{"formula": "CSiSn₂", "sg": "R3m", "xc": "DFT-PBE", "electronic density of states near the Fermi level (within about 0.2 eV) [states/eV per atom]": 0.190, "⟨vF⟩ [10⁵ m/s]": 4.164}
{"formula": "Br₅CoCs₃", "sg": "I4/mcm", "case": "non-spin-polarized", "xc": "DFT-PBEsol", "energy relative to the ferromagnetically initialized state [meV per Co atom]": 1555}